Computed values

orthorhombic BaCaRu2O6 (Imm2), at the lattice parameters of BaSrRu2O6 / PBE / net spin moment 0.4 μB/atom
trigonal Ga3Al3P5Sb (P3m1) / HSE06 / calculated minimum direct band gap 0.446 eV
trigonal InGaPAs (P3m1) / LDA / mean atomic volume 24 Å3/atom
monoclinic lanthanum tantalate (P2_1/c), +1% strain along [010], no Poisson relaxation / PET-OMAD-S (machine-learned potential) (remark: doubtful: it relaxed to a cell whose proportions differ from the given one's by over 8%) / strain-induced change in total energy 0.956 meV/atom / uniaxial stress (tension positive) 1.972 GPa